Calculated properties

Sr4O2TeSe (space group Amm2) | HSE (remark: doubtful: the cell and its end members may not have kept one structure) | mixing enthalpy with respect to Cmcm Sr2OTe and Cmcm Sr2OSe 7.928 meV per atom